Computed values

With DFT (PBEsol), we obtain for TiNbO4 [I-4m2] (-1.6% uniaxial strain along [110]) a magnetic moment of 0.09 Bohr magnetons per atom.
Calculations on Cu4GaNbO8 [I-4m2] with DFT-LDA (remark: doubtful: the run may have ended in a false, metastable or unconverged electronic or spin state) yield a magnetic moment of 0.00 Bohr magnetons per atom.
With DFT (PBEsol), we obtain for Na3MnCPO7 [P21/m] (+1.6% uniaxial strain along [010], other dimensions held) a magnetic moment of 0.38 Bohr magnetons per atom.
With DFT (PBEsol), we obtain for a sheet of VMo2S6 a magnetic moment of 0.03 Bohr magnetons per atom.
With DFT (PBEsol), we obtain for MnFePt2Ni4 [C2/m] (+1.5% uniaxial strain along [001]) a magnetic moment of 1.21 Bohr magnetons per atom.
Calculations on strontium manganese trioxide [P63/mmc] (on the lattice of BaMnO3) with PBEsol+U yield a magnetic moment of 0.60 Bohr magnetons per atom.
With DFT (PBEsol), we obtain for Mn3SSe2 [C2/m] (+4.5% biaxial strain in the (010) plane) a magnetic moment of 0.00 Bohr magnetons per atom.
With DFT (PBEsol), we obtain for Co3Al [Immm] a magnetic moment of 1.08 Bohr magnetons per atom.